{"compound": "HCHO adsorbed on bare NiAl(110)", "system": "coverage 1.08 per nm², intact", "method": "RPBE", "shortest bond from adsorbate C to surface Ni [Å]": 1.97}
{"compound": "Si(111):F with one F per top Si", "system": "etch step (*Si)3SiF + Cl(g) → (*Si)2SiClF + *Si• (Cl• breaking the Si-Si back bond), 1.15 nm² cell", "method": "r2SCAN+rVV10", "length of the new Si-Cl bond in the product [Å]": 2.06}
{"compound": "low-cristobalite SiO2 (101) facet carrying trimethylsilyloxy groups at 2.4/nm² and OH at 2.4/nm²", "system": "O atom (in O4Ru; bonded to Ru; accepting an H bond from O; one of 2 alike) of reacted RuO4 (turned into CH3O4Ru (with CH3 from the slab, on Si)), coverage 0.61 per nm²", "method": "r2SCAN ΔSCF on r2SCAN+rVV10 geometries", "remark": "not checked against measurements; one of several forms of this termination; other products may be lower", "initial-state part of the O 1s shift (relative to O bonded to Ru in gaseous RuO4) [eV]": -0.95}
{"compound": "one Zr atom on free-standing monolayer 1H-TaS2 with two S vacancies, one in each face and as close as they can be", "method": "r2SCAN+rVV10 on rev-vdW-DF2 geometries", "remark": "this method missed its lab check; noisy, as this method makes the sheet falsely magnetic", "binding energy (at its deepest site, against the free atom, positive if bound) [eV]": 6.93, "energy relative to the free atom (at the transition state for passing through) [eV]": -4.26, "energy relative to an adatom on the pristine sheet (at its deepest site) [eV]": -0.14, "energy relative to an adatom on the pristine sheet (at the transition state for passing through) [eV]": 2.53}
{"compound": "gas-phase reaction SnMe4 + HF → SnMe3F + CH4", "method": "PBE0-D3(BJ)", "remark": "not checked against measurements; the barrier from the reactants' complex may be much higher", "activation enthalpy at 298 K (one step, from separated reactants) [kJ/mol]": 78.8, "activation entropy at 298 K and 1 bar (one step, from separated reactants) [J/(mol K)]": -130}
{"compound": "gaseous RhO", "system": "name: rhodium monoxide", "method": "ωB97M-V//ωB97X-D3(BJ)", "remark": "the doublet is spin-contaminated, so the true gap may differ much", "electronic energy of the doublet relative to the quartet [eV]": 0.35}
{"compound": "SiH3I* → SiH3* + I* on Cu(111)", "method": "harmonic transition-state theory on r2SCAN+rVV10//rev-vdW-DF2", "remark": "the same calculation in rev-vdW-DF2 missed its lab check on barriers", "log10 of the forward rate constant in s⁻¹ (200 °C)": 12.1, "log10 of the forward rate constant in s⁻¹ (300 °C)": 12.2, "log10 of the forward rate constant in s⁻¹ (400 °C)": 12.2, "log10 of the backward rate constant in s⁻¹ (300 °C, per site at unit coverages)": 2.6, "log10 of the reaction probability per collision from the gas (300 °C)": 0.0}
{"compound": "SiClF2/PtSi(011), Si-terminated, axes b < a < c", "method": "optB88-vdW//rev-vdW-DF2", "remark": "the same calculation in rev-vdW-DF2 missed its lab check", "formation energy (against HF(g), SiH4(g), HCl(g) and H2(g)) [eV]": -4.42}